Calculated properties

Within GAM, the (10-10) surface of Yb3AuIn3Ge2 (P-62m) (18.9 Å film) (remark: doubtful: it includes the strain energy of another functional's geometry) is found to have a surface energy per unit area of 0.64 J m-2.
Within DFT (r2SCAN), the (001) surface of perovskite YGaO3 (Pnma) (7.9 Å film) is found to have an electron affinity χ of 3.00 eV.